First-principles data

the reaction NHN* → NH* + N* on Mo(111) | rev-vdW-DF2 (remark: this method missed its lab check) | activation energy from the adsorbed reactant 0.08 eV
CHCHC(a) → CHC(a) + CH(a), HfN(100), Hf/N termination | optB88-vdW//rev-vdW-DF2 (remark: the same calculation in rev-vdW-DF2 missed its lab check; the program warned about an electronic state) | activation energy from the adsorbed reactant 1.81 eV
the reaction MoNF3* → MoF3* + N* on Mo/N-terminated β-Mo2N(001) | optB88-vdW//rev-vdW-DF2 (remark: the same calculation in rev-vdW-DF2 missed its lab check) | activation energy from the adsorbed reactant 1.97 eV
the reaction Ta(N(CH3)2)3(NH2)* → Ta(N(CH3)2)3(NH)* + H* on N-terminated ε-TaN(10-11) | rev-vdW-DF2 (remark: this method missed its lab check) | activation energy from the adsorbed reactant 0.85 eV
the reaction SiIN(CH3)2* → SiN(CH3)2* + I* on Si-terminated hexagonal MoSi2(10-11) | RPBE//rev-vdW-DF2 (remark: the saddle has no imaginary mode on a rigid slab) | activation energy from the adsorbed reactant 0.32 eV
the reaction Ru(EtCp)2* → Ru(cyclo[C(CHCH3)CHCHCHCH])(EtCp)* + H* on Ru(10-11) | rev-vdW-DF2 (remark: this method missed its lab check) | activation energy from the adsorbed reactant 0.37 eV | apparent activation barrier, referenced to the gas-phase reactant -1.29 eV
acetylacetonate release AlH(acac)* → AlH* + acac* on iridium (111), acac: acetylacetonate | r²SCAN+rVV10//rev-vdW-DF2 (remark: the same calculation in rev-vdW-DF2 missed its lab check; the barrier may be far too high, as the path may not begin at the reactant's lowest pose; DFT didn't follow the whole path) | activation energy from the adsorbed reactant 2.05 eV
H atom transfer from adsorbed SiH₂F to the Si-terminated CoSi₂(111) surface, leaving SiHF* | RPBE//rev-vdW-DF2 | activation energy from the adsorbed reactant 0.18 eV
fragmentation of adsorbed SiI₂CH₃ into CH₃ and SiI₂ adspecies on Si-terminated NbSi₂(101̄2) | optB88-vdW//rev-vdW-DF2 (remark: the same calculation in rev-vdW-DF2 missed its lab check) | activation energy from the adsorbed reactant 1.17 eV
H₂(ads) → 2 H(ads) on mixed-terminated (Al/Ni) NiAl(110) | r²SCAN+rVV10//rev-vdW-DF2 (remark: the same calculation in rev-vdW-DF2 missed its lab check; DFT didn't follow the whole path) | activation energy from the adsorbed reactant 0.01 eV | apparent activation barrier, referenced to the gas-phase reactant -0.03 eV
reaction Rh(EtCp)(chd)* → Rh(cyclo[CH2CHCHCHCHCH])(EtCp)* + H* on Rh(111), chd: 1,3-cyclohexadiene | optB88-vdW//rev-vdW-DF2 (remark: the same calculation in rev-vdW-DF2 missed its lab check) | activation energy from the adsorbed reactant 0.76 eV | apparent activation barrier, referenced to the gas-phase reactant -0.75 eV
fragmentation of cyclo[C(CH₂CH₃)(SiCl)CHCHCHCH] into ethylcyclopentadienyl and SiCl (all species adsorbed) on the (011) plane of IrSi (Si termination, axes ordered b < a < c) | RPBE//rev-vdW-DF2 | activation energy from the adsorbed reactant 0.39 eV